## TaH2(ads) → TaH(ads) + H(ads) on ε-TaN(10-11) (N termination)
optB88-vdW//rev-vdW-DF2 results
remark: the same calculation in rev-vdW-DF2 missed its lab check; no saddle, as the path falls straight to the products
energy of the proposed path's top above the adsorbed reactant: 0.44 eV

## an isolated pair of neutral Si and Tc atoms, lowest electronic state found, head-on collision, by centre-of-mass energy
scalar-relativistic r²SCAN results
remark: not checked against measurements
distance of closest approach (at 300 eV): 0.761 Å
distance of closest approach (at 1000 eV): 0.522 Å
distance of closest approach (at 3000 eV): 0.3518 Å

## wurtzite-structure ZnS, stress-free, single domain
LDA results
remark: not checked against measurements
elastic constant C11: 137 GPa
elastic constant C12: 66 GPa
elastic constant C13: 51 GPa
elastic constant C33: 164 GPa
elastic constant C44: 31 GPa

## wurtzite AlN with Zn on 12.5% of the cation sites and Zr on 12.5% of the cation sites, stress-free, one quasi-random Al36Zn6Zr6N48 cell, uniform polarization reversal through the layered hexagonal structure
r2SCAN results
remark: the same calculation in r2SCAN+rVV10 missed its lab check; real films switch at far lower fields
intrinsic coercive field from the path's steepest slope (forward): 22.7 MV/cm
intrinsic coercive field from the path's steepest slope (backward): 22.9 MV/cm

## α-quartz silica [P3221, #154], Cu_i–C_O complex, charge 0, C1 symmetry, atom: the defect's C, with 2 Si and 1 Cu as neighbours
r2SCAN results
on-site force constant (stiffest axis, with all other atoms held): 50.2 eV/Å²
on-site force constant (middle axis, with all other atoms held): 23.2 eV/Å²
on-site force constant (softest axis, with all other atoms held): 7.63 eV/Å²

## polar o-ZrO2 co-doped with cation-site La (6.25%) and anion-site H (3.12%), zero pressure, one Zr30La2O62H2 SQS
PBEsol results
mean static permittivity (at fixed strain): 26.5
static permittivity along the long axis a (at fixed strain): 22.6
static permittivity along b (at fixed strain): 28.6
static permittivity along the polar axis c (at fixed strain): 28.3

## N_O in low-density a-InGaZnO4 (4.75 g/cm³), O site with d(O–Zn) = 2.06 Å and d(O–In) = 2.07, 2.09 Å in the defect-free cell
DD-PBE0 results
remark: a learned potential made the glass; not checked against measurements, and a related check on crystals missed; a single hole may be bound too weakly; one site in one model
effective correlation energy U: 0.58 eV

## reaction Rh(CH2CHCHCH2)Cp(g) + 1/2 CH3CH(CH3)OH(g) → Rh(s) + CpH(g) + 1/2 CH3C(CH2)OH(g) + CH2CHCHCH2(g)
optB88-vdW//rev-vdW-DF2 results
remark: this method missed its lab check, putting depositions too far uphill
electronic reaction energy: 0.37 eV
reaction free energy with each gas at 1 bar (200 °C): -0.59 eV
reaction free energy with each gas at 1 bar (300 °C): -0.77 eV
reaction free energy with each gas at 1 bar (400 °C): -0.95 eV

## Si-N cleavage reaction in silicon nitride wet etching by aqueous OH⁻ (model cluster SiH(OH)2-NHSiH3), 3 added explicit waters, c(etchant) = 1 mol/L, along the associative path
ωB97M-V/SMD//B3LYP-D4 results
remark: this method missed its lab check; the change with temperature is unreliable; ωB97M-V's Si-N barriers are far below those from measured etch rates
Gibbs energy barrier at 80 °C (largest rise from the reactants or any minimum reached first): 55.0 kJ/mol
log10 of the Eyring rate per bond in s⁻¹ (80 °C, 1 mol/L of etchant): 4.7

## W at the coincidence boundary between Ru (0001) and WC-prototype TaN (0001) terminated by Ta, one impurity atom per 1.01 nm², near-coincidence match of 16:13 surface cells, in-plane rotation 13.9°, misfit accommodated by straining TaN 2.2% and 2.2%
RPBE results
remark: the same calculation in r2SCAN missed its lab check; an idealized interface, with no sites tried inside the TaN; the conductor would break within itself first
Rice-Wang change in the work of separation per solute atom (negative if embrittling) (solute on the TaN fracture surface): 1.63 eV

## clean TiSi2(001) with the C54 structure, reaction Hf(NEtMe)4 → C12H31HfN4* + H* (by C-H scission, with further changes of bonds; Hf(NEtMe)4 = tetrakis(ethylmethylamido)hafnium), surface cell area 1.57 nm²
r²SCAN+rVV10 results
remark: other bonds change too; the slab has a lower form
C-H distance at the transition state (a bond that the reaction breaks): 1.84 Å
lower bound on the transition state's imaginary frequency: 563 cm-1
zero-point correction to the transition-state energy (relative to the separated reactants): -0.07 eV

## gas-phase reaction Hf(CH3O)(MeCp)2(CH3) + Si(NH2)4 → Hf(MeCp)2(CH3)(NH2) + Si(NH2)3(OCH3), second reactant: a molecular model of an amino group; surface modeled: silicon nitride
PBE0-D3(BJ)//ωB97X-D3(BJ) results
remark: not checked against measurements
transition-state enthalpy at 298 K (relative to the separated reactants, singlet path, step 2 of 2): 40.1 kJ/mol

## Al(CH3)2ClF* + TaF4* → Ta(CH3)F4* + Al(CH3)ClF* on Al3Ta(110) (Al termination)
harmonic transition-state theory on r²SCAN+rVV10//rev-vdW-DF2 results
remark: the same calculation in rev-vdW-DF2 missed its lab check on barriers; the saddle is only one stage's, and another may be higher; the barrier may be too low, as DFT didn't follow the whole path; DFT didn't follow the whole path
log10 of the forward rate constant in s⁻¹ (200 °C, per site at unit coverages): 2.2
log10 of the forward rate constant in s⁻¹ (300 °C, per site at unit coverages): 3.7
log10 of the forward rate constant in s⁻¹ (400 °C, per site at unit coverages): 4.8
log10 of the backward rate constant in s⁻¹ (300 °C, per site at unit coverages): 2.3

## amorphous Si3N4 with 4.3 NH2 and 4.3 NH per 100 Å² of surface, reaction N-H* + HfCpCl3 → N-Hf(C5H5)Cl2* + HCl (HfCpCl3 = trichloro(cyclopentadienyl)hafnium) at a full inhibitor layer of acetylacetone (enol) (bound by Hacac + NH2* → C5H7O2* + NH3; 3.4 per nm²), lateral cell area 1.16 nm², under 10 Pa of gas
transition-state theory on optB88-vdW//r²SCAN+rVV10 results
remark: not checked against measurements; from a constrained structure, not a true saddle; its edge-sharing tetrahedra may be unusually reactive; one patch of a glass that a learned potential made; the slab has a lower form; with estimated vibrations
log10 of the rate constant of the reaction from the adsorbed state in s⁻¹ (250 °C): -45.5

## gas-phase reaction InMe2(NEtMe) → InHMe2 + MeN=CHMe
ωB97M-V//PBE0-D3(BJ) results
remark: not checked against measurements
activation enthalpy at 298 K (one step): 130.8 kJ/mol
Gibbs energy of activation at 298 K and 1 bar (one step): 135 kJ/mol
Gibbs energy of activation at 500 K and 1 bar (one step): 136 kJ/mol
Gibbs energy of activation at 700 K and 1 bar (one step): 137 kJ/mol

## gas-phase dissociation GaMe2(CH2tBu)⁺ → GaMe2 + CH2tBu⁺ (rearranged)
ωB97M-V//ωB97X-D3(BJ) results
remark: not checked against measurements
dissociation energy at 0 K: 1.47 eV

## gaseous Me2NNH2, name: 1,1-dimethylhydrazine
binary-encounter-Bethe (BEB) theory on Hartree-Fock orbitals with an ωB97M-V threshold results
peak total electron-impact ionization cross section: 10.3 Å²

## a-Al2O3 with an OH site density of 7.2 sites/nm², reaction O-H* + MoOCl4 → O-MoOCl3* + HCl, surface cell area 1.11 nm²
r²SCAN+rVV10 results
remark: this method missed its lab check on barriers; includes a surface proton's move; one patch of a glass that a learned potential made; other bonds change too; the slab has a lower form
activation barrier (from the adsorbed state): 0.35 eV

## SiCl4 adsorbed at the bare (10-10) facet of GaN, coverage 1.01 × 10¹⁴ cm⁻², molecular state
r²SCAN+rVV10 results
remark: at best metastable, as a reacted form is lower in r2SCAN+rVV10
net Bader charge on the adsorbate: 0.01 e
vacuum level shift on adsorption: -0.41 eV

## amorphous indium gallium zinc oxide with an atomic ratio of In:Ga:Zn = 4:2:3, In atom (bonded to 5 O; to 6 O without the defect; 2.96 Å from the defect) at interstitial H (charge +1; as a hydroxyl; nearest metals Zn at 2.3 Å, Zn at 2.6 Å, Zn at 2.7 Å, In at 2.8 Å and In at 2.8 Å)
HSE06 on r²SCAN geometries results
remark: such values missed their lab check, which had only other elements; a learned potential made the glass
quadrupole coupling C_Q of ¹¹⁵In: 290 MHz

## Ta6 on S-deficient monolayer MoS2 (freestanding, one S vacancy per 16 top S sites)
r²SCAN+rVV10 results
remark: this method missed its lab check; reactions weren't searched for, so a lower one may exist
energy of a form that breaks surface bonds, relative to the lowest intact form: -1.57 eV

## amorphous In-Ga oxide (In:Ga = 2:1), O atom (bonded to 4 In at 2.07 to 2.34 Å), defect-free, quenched sample 2
r2SCAN results
remark: such values missed their lab check; a learned potential made the glass
quadrupole coupling C_Q of ¹⁷O: 2.50 MHz
field-gradient asymmetry η: 0.56

## ZrO2 (polar orthorhombic, No. 29) doped with Ca and Mo on 3.12% and 3.12% of the cation sites respectively, all stresses relaxed to zero, one SQS model Zr30CaMoO64, homogeneous (not domain-wall) switching with polar and spacer layers swapped
LDA results
remark: not checked against measurements
switching barrier: 29.7 meV per formula unit
energy of the reversed state relative to the start, with the dopants left in place: 0.0 meV per formula unit
spontaneous polarization (half the charge switched along c): 55.9 μC/cm²

## HF on Al-terminated Al3Ti(110)
rev-vdW-DF2 results
remark: this method missed its lab check on binding energies
harmonic free energy of adsorption at 10 Pa (200 °C): 0.62 eV
harmonic free energy of adsorption at 10 Pa (300 °C): 0.79 eV
harmonic free energy of adsorption at 10 Pa (400 °C): 0.97 eV